Calculations on a (010)-oriented surface of IrCu5Al4 [C2/m] (4.0 Å thick layer) with r2SCAN (remark: doubtful: it includes the strain energy of another functional's geometry) yield a surface energy σ of 1.51 J m⁻².
Calculations on the (11-20) surface of MgSnN2 [R3m] (8.4 Å film) with LDA yield a surface energy σ of 1.60 J m⁻².